Computed values

Formula  Symmetry  Theory  Remark  E_form [eV/atom]  observed
CdZnMgSe₃  P2₁  PBEsol  -  -0.81  -
Ga₂Hf₈SiGe  P422  HSE06  -  -0.62  -
ZrTiGeS6  P3m1  r2SCAN  doubtful: it includes the strain energy of another functional's geometry  -1.19  -
In₅As₄Sb  R3m  PET-OMAD-S (machine-learned potential)  -  -0.16  -
W2NbRu2Cu  P4mm  PET-OMat-S (machine-learned potential)  -  0.11  -
Tl₂MgO₂  R3̄m  HSE06+D3(BJ)  -  -1.40  -
Ga₂Ir₆YGd₃  R3m  HSE06  -  -0.89  -
Sn₃Ge₂C  I4̄m2  HSE06  -  0.51  -
In₂AuZr  P4/mmm  TM  -  -0.44  -
SnMo₃W₃Ge  R3  r2SCAN+SOC  -  0.14  -
InTi₄N₂S  P6̄m2  r2SCAN+rVV10  -  -1.56  -
Nb6PdGa  Pm-3  SOGGA  -  -0.20  -
GaAl2NP2  Cm  revTPSS  doubtful: it includes the strain energy of another functional's geometry  -0.59  -
InHfS₂  R3̄m  LDA  doubtful: it includes the strain energy of another functional's geometry  -1.23  -
CdMg₄Te₅  I4̄m2  TM  -  -0.73  -
AuCoP  P4/nmm  HSE06  -  0.05  -
ZrIrRhIn  I-4m2  r2SCAN  -  -0.80  -
InAl3N2P2  P3m1  PET-OMat-S (machine-learned potential)  -  -0.43  -
GaAl₃In₄O₁₂  P1̄  SevenNet-0 (machine-learned potential)  -  -2.11  -
TiZrSe₂Te₂  P2/m  rVV10  -  -0.96  -
AlCuSr₂  R3m  OFR2  -  -0.15  -
InLi₂Pt  P4/mmm  HSE06  doubtful: it includes the strain energy of another functional's geometry  -0.56  -
PbSnSi  P3m1  MS2  doubtful: it includes the strain energy of another functional's geometry  0.33  -
matlockite (PbFCl)  P4/nmm  PBEsol  -  -1.82  formation enthalpy -534.7 kJ/mol, or -1.847 eV/atom (298 K)